| Crystal | Symmetry | System | Method | E_vac − E_F [eV] |
|---|---|---|---|---|
| Ta5Si3N | P6_3/mcm | (0001) surface | r2SCAN | 3.67 |
| Nd2SiS | I4_1/amd | (100) surface | r2SCAN+rVV10 | 3.62 |
| PdAu6 | R-3m | (10-17) surface | r2SCAN | 5.16 |
| Nb3NiSi3 | C2/m | (10-1) surface, spin-restricted | PBEsol | 4.22 |
| HfTaB3 | Cmcm | (111) surface | r2SCAN | 4.04 |
| CaAu3Sn2 | Pnma | (210) surface | r2SCAN | 3.55 |
| Nb6OsPd | Pm-3 | (111) surface | r2SCAN | 3.63 |
| FePt2Cu | I4/mmm | (114) surface | r2SCAN | 4.52 |
| Sc3SbN2 | P6_3/mmc | (10-10) surface | r2SCAN+rVV10 | 3.19 |
| SrPd4Si4 | I4/m | (310) surface | r2SCAN | 3.92 |
| MnGa2 | P-1 | (1-11) surface | r2SCAN | 4.19 |
| ZrRh3B | Pm-3m | (221) surface | r2SCAN+rVV10 | 4.49 |
| Sr8Cu3In4N5 | Immm | (010) surface | r2SCAN | 2.42 |
| V6NiSi | Pm-3 | (210) surface | r2SCAN | 4.23 |
| ZrTi2Bi | Cmcm | (010) surface | r2SCAN | 3.89 |
| YPt2Si | Pnma | (110) surface | r2SCAN | 4.09 |